First-principles data

1. interstitial O at the coincidence interface of Si-terminated CoSi2(111) with bcc Ta(110), areal solute density 1/1.22 nm⁻², commensurate 5:8 surface cells, θ = 24.7°, ε(Ta) = 0.5%, -1.5%: DFT (r2SCAN) (remark: not checked against measurements; an idealized interface, with no sites tried inside the Ta) minimum segregation energy over all sites, referenced to an interstitial site in bulk CoSi2 (negative = attractive) -2.86 eV
2. O interstitial at the coincidence-site interface between Si-terminated CoSi2(111) and Ta-terminated WC-type TaN(0001), A = 0.86 nm² per solute, coincidence lattice of 7:12 surface meshes, azimuthal rotation 10.9°, TaN strained by -2.2% and -2.2%: DFT (r2SCAN) (remark: not checked against measurements; an idealized interface, with no sites tried inside the TaN) minimum segregation energy over all sites, referenced to an interstitial site in bulk CoSi2 (negative = attractive) -1.56 eV